DFT results

compound	case	theory	remark	result
otherwise clean InAs(110) surface	reaction Cl* + H* → HCl(g) (recombinative desorption) at two bonded surface atoms (In-Cl and As-H), in-plane supercell area 1.57 nm²	rev-vdW-DF2//r2SCAN+rVV10	not checked against measurements	reaction energy ΔE_r to the isolated products 1.03 eV; reaction energy to the adsorbed products, before desorption 0.78 eV; E_des of the gaseous product 0.25 eV
La2O3 with an amorphous structure	reaction La-O + CH3OH → La-OCH3 + H-O of one molecule with one La-O bond, site-averaged over 2 representative bonds	r2SCAN+rVV10	this method missed its lab check on reaction energies; a learned potential made the glass; the search is unsure in glasses with a metal; many such bonds gave no path; at some sites the attacked bond doesn't fully break; at some sites the search may have missed a lower form	energy of the product minus that of the free molecule plus the empty glass 0.37 eV
decomposition of H2O* into OH* and H* over Rh(111) with MeCp preadsorbed at 1.9 × 10¹⁴ cm⁻²	slab cell with a surface area of 1.57 nm²	optB88-vdW//rev-vdW-DF2	not checked against measurements	ΔE_r (each adsorbed species calculated separately) -0.04 eV
the reaction PtF6* + Si* → PtF5* + SiF* on Pt(111)	-	optB88-vdW//rev-vdW-DF2	this method puts whole depositions too far uphill	ΔE_r (each adsorbed species calculated separately) -2.70 eV
the reaction HfCpCl2* → HfCpCl* + Cl* on Hf/N-terminated HfN(100)	-	rev-vdW-DF2	this method puts whole depositions too far uphill	ΔE_r (each adsorbed species calculated separately) 0.04 eV
La2Hf2O7 with an amorphous structure	reaction La-O + HCl → La-Cl + H-O of one molecule with one La-O bond, at a representative 2.55 Å La–O bond, with the attacked La coordinated by 8 O, and the leaving O by 1 Hf and 3 La at 101°, 111° and 115° to that bond	r2SCAN on r2SCAN+rVV10 geometries	the same calculation in r2SCAN+rVV10 missed its lab check on reaction energies; a learned potential made the glass; other bonds change too; the search is unsure in glasses with a metal; the molecule falls apart with no barrier; the attacked bond doesn't fully break; includes a lasting rearrangement of the glass	energy of the product minus that of the free molecule plus the empty glass 0.10 eV
Zn(C2H5)2_ads + WF6_ads → Zn(C2H5)2F_ads + WF5_ads over W(110)	-	optB88-vdW//rev-vdW-DF2	this method puts whole depositions too far uphill; an adsorbed state has a lower form, perhaps behind a barrier; an adsorbate has partly split	ΔE_r (each adsorbed species calculated separately) -1.68 eV
GaSb(110) (clean surface)	etch step Br2(g) → 2 Br (each on 1 Ga) (Br2 breaking its Br-Br bond), A_cell = 1.58 nm²	rev-vdW-DF2//r2SCAN+rVV10	not checked against measurements	product energy relative to the separated reactants -2.72 eV
reaction Co(EtCp)2* → Co(cyclo[C(CHCH3)CHCHCHCH])(EtCp)* + H* on Co/Si-terminated CoSi2(110)	-	r2SCAN+rVV10//rev-vdW-DF2	this method puts whole depositions too far uphill	ΔE_r (each adsorbed species calculated separately) -0.15 eV
amorphous SiO2 terminated by -OSi(CH₃)₃ at 2.1 nm⁻² and -OH at 2.1 nm⁻²	etch step (*O)3Si(OH) + HF(g) + NH3(g) → (*O)2SiF(OH) + *OH + NH3(g) (HF breaking the Si-O back bond, with NH3 as the proton's relay), Si center with Si-O distances of 1.60, 1.61, 1.62 and 1.65 Å before reaction, 1.61 Å bond cleaved, 1.45 nm² simulation cell	RPBE//r2SCAN+rVV10	not checked against measurements; one patch of a glass that a learned potential made; one site of one small amorphous model	ΔE_rxn with reactants and products at infinite separation 1.30 eV; ΔE_r for the most favorable site identified (isolated reactants → isolated products) -0.65 eV; ΔE (separated reactants → adsorbed products) 1.07 eV
SiI2CH3* dissociation to SiICH3* and I* on C54-phase TiSi2(131) with mixed Si/Ti termination (indexed with a < b < c)	-	optB88-vdW//rev-vdW-DF2	not checked against measurements	ΔE_r (each adsorbed species calculated separately) -0.31 eV
hydroxylated α-Al2O3(0001), with 15.3 bridging OH per nm²	reaction O-H* + Ti(C5Me5)(OMe)3 → O-Ti(C5Me5)(OMe)2* + MeOH (first ligand exchange), A_cell = 1.37 nm²	HSE06-D3(BJ)//r2SCAN+rVV10	not checked against measurements; other bonds change too	reaction energy with reactants and products at infinite separation -0.23 eV; energy of the adsorbed products relative to the separated reactants, prior to desorption -0.97 eV; desorption energy E_des of the gaseous product 0.74 eV